Simulation summary

When CdI2-type hafnium diselenide is calculated with PET-MAD-S 1.6+D3(BJ) (machine-learned potential), the ΔE_f is -1.5 eV per atom.